{"formula": "(010)-oriented Co6Ga5Hf surface", "sg": "Cmmm", "case": "6.1 Å thin film", "xc": "DFT (r2SCAN)", "remark": "doubtful", "surface energy [J m⁻²]": 1.52}
{"formula": "(100)-oriented Ag3Au4Pd surface", "sg": "I4/mmm", "case": "4.0 Å thin film", "xc": "DFT (r2SCAN)", "surface energy [J m⁻²]": 1.15}
{"formula": "(110)-oriented C5Hf3Zr2 surface", "sg": "I4/mmm", "case": "6.9 Å thin film", "xc": "HISS", "remark": "doubtful: it includes the strain energy of another functional's geometry", "surface energy [J m⁻²]": 1.88}
{"formula": "(110)-oriented NbTa4W surface", "sg": "P4/mmm", "case": "9.2 Å thin film", "xc": "MACE-MPA-0 (machine-learned potential)", "surface energy [J m⁻²]": 2.34}
{"formula": "TiTa", "sg": "Cmmm", "case": "(010) surface, 8.0 Å film", "xc": "HISS", "remark": "doubtful: it includes the strain energy of another functional's geometry", "surface energy [J m⁻²]": 1.63}
{"formula": "(101)-oriented Ag4Mg5Pd surface", "sg": "P4/mmm", "case": "12.7 Å thin film", "xc": "SOGGA", "remark": "doubtful: it includes the strain energy of another functional's geometry", "surface energy [J m⁻²]": 1.32}
{"formula": "(11-20)-oriented IrRu surface", "sg": "P-6m2", "case": "4.1 Å thin film", "xc": "hybrid DFT (HSE06)", "remark": "doubtful: it includes the strain energy of another functional's geometry", "surface energy [J m⁻²]": 3.35}
{"formula": "(11-20)-oriented Ga4NP3 surface", "sg": "P3m1", "case": "9.2 Å thin film", "xc": "DFT (r2SCAN)", "surface energy [J m⁻²]": 0.48}
{"formula": "(110)-oriented La3Pd surface", "sg": "Cmcm", "case": "11.0 Å thin film", "xc": "optB86b-vdW", "remark": "doubtful: it includes the strain energy of another functional's geometry", "surface energy [J m⁻²]": 1.13}
{"formula": "(110)-oriented PdPt2 surface", "sg": "I4/mmm", "case": "3.9 Å thin film", "xc": "hybrid DFT (HSE06)", "remark": "doubtful: it includes the strain energy of another functional's geometry", "surface energy [J m⁻²]": 1.95}
{"formula": "V5Mn6Ge", "sg": "Cmmm", "case": "(010) surface, 18.1 Å film", "xc": "PET-OMat-S (machine-learned potential)", "surface energy [J m⁻²]": 3.02}
{"formula": "(110)-oriented CHfSiZr surface", "sg": "P4/mmm", "case": "5.0 Å thin film", "xc": "DFT (PBEsol)", "surface energy [J m⁻²]": 1.16}